Computed values

Compound	Symmetry	System	Method	Volume per atom [Å3/atom]
GeSi2	Imma, no. 74	under uniaxial strain of -0.5% in the [010] direction	PBEsol	20.8